Calculated properties

r²SCAN predicts that P on In's site next to P on In's site in zinc-blende InP (space group F-43m) (charge -2) (remark: such values missed their lab check, which had only other elements; one k-point can split like atoms by about 0.3 eV) has an initial-state shift in P 2p core-electron binding energy (ΔCEBE) from its perfect-crystal value, for a single atom 1.5 Å from the defect center of 0.43 eV, an initial-state shift in P 2p core-electron binding energy (ΔCEBE) from its perfect-crystal value, for a single atom 1.7 Å from the defect center of -0.43 eV, an initial-state shift in P 2p core-electron binding energy (ΔCEBE) from its perfect-crystal value, for a single atom 1.8 Å from the defect center of 0.67 eV, an initial-state P 2p core-level binding-energy shift relative to the perfect crystal (single atom 2.7 Å from the defect center, lower value of the 2 inequivalent sites at that distance) of 0.01 eV, a P 2p BE shift vs. defect-free bulk in the initial-state approximation (single atom 2.7 Å from the defect centre, higher-valued of 2 environments at this distance) of 0.16 eV and an initial-state shift in P 2p core-electron binding energy (ΔCEBE) from its perfect-crystal value, for a single atom 3.5 Å from the defect center of 0.00 eV.